{"formula": "TaTiGeSi3", "sg": "C2, no. 5", "xc": "PBE", "mean distance from Ta to its 10 nearest neighbours [Å]": 2.732}